r²SCAN+rVV10 gives an isolated In atom adsorbed on the bare (10-10) facet of wurtzite ZnO (remark: may depend on the cell and k-mesh) a nearest-neighbor O distance at the lowest-energy site of 2.30 Å, a vertical adatom height in the most favourable adsorption site, referenced to the clean surface's outermost atom of 1.80 Å, a Bader partial charge at the energetically preferred site of 0.74 e and an unsigned Hirshfeld spin moment of the adatom in its ground-state adsorption site of 0.03 μ_B.